Calculated properties

## B4 Ce1 Co4 in P42/nmc, no. 137
r2SCAN results
compression modulus: 231 GPa

## Cs3 F7 Mg2 in I4/mmm, no. 139
diffusion Monte Carlo on cohesion (with LDA's fixed nodes, against r2SCAN) results
change in cohesive energy on going from DFT to diffusion QMC: 0.02 eV/atom

## half-Heusler LiMgP in F-43m, no. 216, (2 1 1) slab
r2SCAN results
surface energy γ: 1.05 J/m2

## Sr2ZnTeO6 in I4/m
r2SCAN+U results
magnetic moment per atom: 0.00 μB/atom